First-principles data

MgSnO3 [Pnma] | PBEsol | calculated energy band gap: 2.21 eV [experiment: MgSnO3 (phase not stated): optical gap = 3.38 eV (film, direct allowed, spray-deposited from 1:1 Mg:Sn solution, annealed at 500 C, Tauc plot)]